First-principles data

## MoAg (space group Cmmm), -1% uniaxial strain along [001]
PET-OMAD-S (machine-learned potential) results
mean atomic volume: 16 Å³/atom